Within DFT-r2SCAN, N on P's site next to a vacancy of Ga in zinc-blende GaP (F-43m) (charge -3, atom: P with 3 Ga at 2.31 to 2.32 Å, 2.1 Å from the defect) is found to have a P Bader charge q (ground state) of -0.68 e and a shift in the QTAIM atomic charge of P from its value in the defect-free crystal of 0.12 e.